{"compound": "Ca2Ir2O7", "space_group": "Fd-3m", "method": "r²SCAN", "reflectance at a wavelength of 450 nm [%]": 9, "reflectance at a wavelength of 550 nm [%]": 8, "reflectance at a wavelength of 633 nm [%]": 32, "reflectance at a wavelength of 650 nm [%]": 54}
{"compound": "K2NiF4-type Ba₂ZrO₄", "system": "chlorine replacing oxygen (Cl_O), crystallographic site 4e at (0, 0, 0.16), synthesis conditions most favoring the defect", "method": "r2SCAN with HSE06 band edges", "remark": "further charges may be stable", "energy of formation for net charge 0 with the electron chemical potential at the VBM [eV]": 2.04}
{"compound": "hexagonal Al₃BC", "space_group": "P6₃/mmc, #194", "method": "r2SCAN+SOC", "remark": "The undoped crystal's own electrons and holes change the coefficient by 10 μV/K or more up to 10¹⁸ per cm³ at 600 K and up to 10¹⁹ at 900 K, and the second set's often at heavier doping and lower temperature too. Those values hang on the gap, and on giving electrons and holes the same relaxation time. r2SCAN usually makes a gap too narrow. HSE06 gives these bands a gap of 0.99 eV", "Seebeck coefficient at zero doping and T = 300 K [μV K⁻¹]": -446}
{"compound": "trigonal Bi₄SnTe₇", "space_group": "P3̄m1, #164", "system": "holes", "method": "r2SCAN+SOC", "remark": "The undoped crystal's own electrons and holes change the coefficient by 10 μV/K or more up to 10¹⁹ per cm³ at 300 K, up to 10²⁰ at 600 K and up to 10²⁰ at 900 K, and the second set's often at heavier doping and lower temperature too. Those values, of which some even have their sign reversed, hang on the gap, and on giving electrons and holes the same relaxation time. r2SCAN usually makes a gap too narrow. HSE06 gives these bands a gap of 0.06 eV", "S at carrier concentration 1e+18 cm⁻³ and T = 600 K [μV K⁻¹]": 14, "S at carrier concentration 1e+19 cm⁻³ and T = 600 K [μV K⁻¹]": 35}
{"compound": "Sr3Ge2N2", "space_group": "P21/m", "system": "electrons", "method": "HSE06+SOC", "max. power factor/τ (T = 300 K) [×10¹⁰ W/(m K² s)]": 0.11, "max. power factor/τ (T = 600 K) [×10¹⁰ W/(m K² s)]": 0.42}
{"compound": "CaLaIr4", "space_group": "F-43m", "system": "193Ir Mössbauer spectrum", "method": "r²SCAN", "nuclear quadrupole splitting of Ir [mm/s]": -3.51, "Vzz(Ir) [×10²¹ V/m²]": -22.7, "EFG asymmetry parameter η at the Ir site": 0.00}
{"compound": "tetragonal MgBeSn₂As₄", "space_group": "I4̄, #82", "method": "r2SCAN+rVV10", "root-mean-square displacement of Mg along one axis at 298 K [angstrom]": 0.110, "root-mean-square displacement of Be along one axis at 298 K [angstrom]": 0.108, "root-mean-square displacement of Sn along one axis at 298 K [angstrom]": 0.096, "root-mean-square displacement of As along one axis at 298 K [angstrom]": 0.096}
{"compound": "Ba2V2Te2O11", "space_group": "P21/m", "system": "on the r2SCAN structure", "method": "G₀W₀@PBE", "computed minimum direct band gap [eV]": 5.16}
{"compound": "monoclinic HgIrCl₆", "space_group": "C2, #5", "method": "r2SCAN+rVV10", "Ir spin moment magnitude (with SOC) [Bohr magnetons]": 0.06, "net spin moment μS from a spin-orbit calculation [μB per formula unit]": 0.11}
{"compound": "orthorhombic Ca₃Cu₂Ga₉", "space_group": "Immm, #71", "method": "r²SCAN", "B/G": 1.35}
{"compound": "V2OF4", "space_group": "C2/c", "method": "r2SCAN+SOC", "magnetocrystalline anisotropy K [MJ/m³]": 0.065, "E_MCA [meV per magnetic atom]": 0.017}
{"compound": "amorphous Al0.9Hf0.1O1.55 on InGaAs2", "method": "r²SCAN", "remark": "a learned potential made the glass; this method failed its lab check", "density of the dielectric [g/cm3]": 3.883, "high-frequency dielectric constant of the insulator": 2.891}
{"compound": "monoclinic HgB₁₂H₁₂", "space_group": "C2/c, #15", "method": "r²SCAN", "Vzz(Hg) [×10²¹ V/m²]": 44.7, "EFG asymmetry parameter η at the Hg site": 0.07, "magnitude of the Hg quadrupole coupling constant [MHz]": 418, "highest Hg NQR frequency [MHz]": 209}
{"compound": "orthorhombic CrFeRuAl", "space_group": "Imm2, #44", "method": "r2SCAN+SOC", "Cr orbital moment for magnetization along the b axis [Bohr magnetons]": -0.014, "Ru orbital moment for magnetization along the b axis [Bohr magnetons]": 0.004, "Al orbital moment for magnetization along the b axis [Bohr magnetons]": -0.002, "Cr orbital moment for magnetization along the c axis [Bohr magnetons]": -0.011, "Fe orbital moment for magnetization along the c axis [Bohr magnetons]": 0.060}
{"compound": "tetragonal diruthenium trisilicide", "method": "HSE06+SOC", "undoped thermopower at 900 K with ∇T along a [μV K⁻¹]": 20}
{"compound": "orthorhombic ScAlN₂", "space_group": "Pmc2₁, #26", "system": "vacancy-mediated scandium self-diffusion, ion charge: 3, path: the easiest that leads in all three directions", "method": "r2SCAN on a learned potential's paths", "energy barrier to migration in three dimensions using only the diffusing ion's own sites [eV]": 3.62}
{"compound": "orthorhombic NbVRhPt", "space_group": "Pmmm, #47", "method": "r2SCAN+SOC", "magnetocrystalline anisotropy K [MJ/m³]": 0.22, "E_MCA [meV per magnetic atom]": 0.082}
{"compound": "Ba5In2Al2IrO13Cl", "space_group": "P63/mmc", "system": "193Ir Mössbauer spectrum", "method": "r²SCAN", "nuclear quadrupole splitting of Ir [mm/s]": -6.67, "Vzz(Ir) [×10²¹ V/m²]": -43.2, "EFG asymmetry parameter η at the Ir site": 0.04}
{"compound": "double perovskite tricalcium tellurate", "system": "oxygen interstitial (Oᵢ)", "method": "r2SCAN with HSE06 band edges", "(+/2+) CTL above the VBM [eV]": 0.39}
{"compound": "orthorhombic La₂Co₅Ga₄", "space_group": "Fmmm, #69", "method": "r2SCAN+SOC", "magnetocrystalline anisotropy K [MJ/m³]": 0.32, "E_MCA [meV per magnetic atom]": 0.076, "anisotropy field [T]": 3.6, "κ (magnetic hardness)": 2.81, "theoretical limit of the magnetic energy product (BH)_max [kJ/m³]": 10}
{"compound": "rhombohedral Mn₂CrVSe₆", "space_group": "R3, #146", "method": "r²SCAN", "rms vibrational amplitude of manganese in the c direction at 298 K [angstrom]": 0.092, "root-mean-square displacement of manganese perpendicular to the c axis at 298 K [angstrom]": 0.092, "rms vibrational amplitude of chromium in the c direction at 298 K [angstrom]": 0.087, "root-mean-square displacement of chromium perpendicular to the c axis at 298 K [angstrom]": 0.083, "rms vibrational amplitude of vanadium in the c direction at 298 K [angstrom]": 0.096, "root-mean-square displacement of vanadium perpendicular to the c axis at 298 K [angstrom]": 0.087}
{"compound": "tetragonal Pt₈Si", "space_group": "I4/mmm, #139", "method": "r²SCAN", "Vzz(Si) [×10²¹ V/m²]": 0.13}
{"compound": "BiAl(BO3)2", "space_group": "C2", "system": "at 300 K", "method": "r²SCAN", "κL along a in a single 100 nm grain [W m-1 K-1]": 4.0, "b-axis lattice thermal conductivity of a single 100 nm grain [W m-1 K-1]": 1.5, "single-grain lattice thermal conductivity κl (c axis, 100 nm grain) [W m-1 K-1]": 2.8}
{"compound": "monoclinic CaLaO₂(O₂)", "space_group": "Cm, #8", "method": "r²SCAN", "rms displacement u_rms of Ca along [100] at T = 298 K [angstrom]": 0.093, "u_rms(Ca) along b at 298 K [angstrom]": 0.098, "rms vibrational amplitude of calcium in the c direction at 298 K [angstrom]": 0.090, "rms displacement u_rms of La along [100] at T = 298 K [angstrom]": 0.074, "u_rms(La) along b at 298 K [angstrom]": 0.077, "rms vibrational amplitude of lanthanum in the c direction at 298 K [angstrom]": 0.089}